SnI2 [Pnma] by r2SCAN with spin-orbit coupling → r2SCAN spin splitting at the valence band maximum 0.000 meV, r2SCAN Rashba coefficient αR at the valence band maximum 0.00 eV Å, r2SCAN spin splitting at the conduction band minimum 0.000 meV, αR (CBM, r2SCAN) 0.00 eV Å, valley splitting energy at the top of the valence band with the r2SCAN meta-GGA 0.000 meV
PbCN2 [Pnma] by r2SCAN+rVV10 → total (electronic + ionic) dielectric constant 36
LiZnAs [P63mc], gap: HSE06, wavelength: 1550, thickness: 500 by r2SCAN with independent particles and HSE06's gap, at 1550 nm → n at 1550 nm (for ħω < direct Eg) 3.38, birefringence Δn at 1550 nm for a photon energy below the direct gap 0.145
TlGe3TeI5 [Pm] by optB86b-vdW → heat of formation -0.3 eV atom⁻¹
Be2W2BN5 [R3m] by r2SCAN with spin-orbit coupling → Eg (r2SCAN+SOC) 1.54 eV
TiZr2GeO8 [Cmmm] by DFT-r2SCAN → heat of formation -3.0 eV atom⁻¹
LiAl2Se3I [Cm] by r2SCAN+rVV10 → average volume per atom 26 Å³ per atom
Tc2MoPH2 [P-6m2] by PBEsol with the coupling to phonons → linear specific heat coefficient 8.19 mJ/(mol K²)